crystal, space group, theory, result
Ca2Mg3Ir2 intermetallic, C2/m, r²SCAN, bulk modulus B 63 GPa
bismuth chromium tin oxide BiCrSnO6, P42nm, r2SCAN + spin-orbit coupling, anisotropy constant K -0.084 MJ/m³; magneto-crystalline anisotropy energy E_MCA -0.056 meV per magnetic atom
YAuAl2 intermetallic, Cmcm, r²SCAN, wavelength of the dip in reflectivity 720 nm; dip reflectivity R_dip 53 %
silver gallium telluride AgGa4Te7, Pmn21, r2SCAN+rVV10, density of states effective mass for electrons 3.6 m0; electron effective density of states (Nc) at 300 K 1.7e+20 cm⁻³; E(next same-spin CB) − E(lowest CB) 0.00 eV; mh 0.71 m0; valence band DOS mass 2.8 m0; NV (300 K) 1.2e+20 cm⁻³
Er6Cu16Al7, Fm-3m, r²SCAN, Er 5d partial density of states at the Fermi level per eV per Er atom 0.91; Cu 3d partial density of states at the Fermi level per eV per Cu atom 0.11; Al 3p partial density of states at the Fermi level per eV per Al atom 0.48
cesium lithium strontium chloride CsLi3Sr4Cl12, Im-3, r2SCAN+rVV10, distance to the convex hull 93 meV atom⁻¹; cohesive energy (E_coh) 4.00 eV/atom; theoretical density 2.73 g/cc
BaRhAl11 intermetallic, C2/m, r²SCAN, 450 nm reflectance 70 %; 550 nm reflectance 72 %; 633 nm reflectance 73 %; 650 nm reflectance 73 %
CaFe(NO)(CN)5·4H2O, P-1, r2SCAN+rVV10, elastic constant C44 9.6 GPa; elastic constant C55 6.2 GPa; elastic constant C66 16.3 GPa; elastic constant C14 -0.8 GPa; elastic constant C15 -0.9 GPa; elastic constant C16 2.9 GPa
Y5GaAl4 intermetallic, P4/mmm, r²SCAN, theoretical energy gap 0.00 eV
SrCaPt2Sn4 intermetallic, Amm2, r²SCAN, Ca quadrupolar coupling magnitude 1.98 MHz; highest ν_NQR(Ca) 0.397 MHz
monoclinic WO2, P21/c, r2SCAN+U, elastic constant C46 -5.7 GPa
C18H12CoN2S2, P21/c, r2SCAN+rVV10, shear modulus G 6.8 GPa; Young's modulus E 17.8 GPa; negative ratio of transverse to axial strain 0.32; theoretical density 1.85 g/cc; incompressibility K 16.4 GPa; universal elastic anisotropy (AU) 2.6
Eu3ReO9B, P63, r²SCAN, closest B–O contact distance 1.37 Å; closest Re–O contact distance 1.84 Å; closest Eu–O contact distance 2.36 Å
potassium silver chromium oxide KAgCrO4, P21/m, r²SCAN, average volume of potassium atoms by Bader partitioning 20.1 Å³; average volume of silver atoms by Bader partitioning 19.3 Å³; average volume of chromium atoms by Bader partitioning 7.1 Å³; average volume of oxygen atoms by Bader partitioning 16.4 Å³
CaZrF6 (calcium zirconium hexafluoride), Cmme, r²SCAN, density of states effective mass for electrons 12 m0; electron effective density of states (Nc) at 300 K 1e+21 cm⁻³; energy of the next conduction band above the lowest one 0.06 eV; mh 3.3 m0; valence band DOS mass 3.6 m0; NV (300 K) 1.7e+20 cm⁻³
barium rhodium phosphide BaRhP, Cmce, r²SCAN, 450 nm reflectance 36 %; 550 nm reflectance 38 %; 633 nm reflectance 47 %; 650 nm reflectance 50 %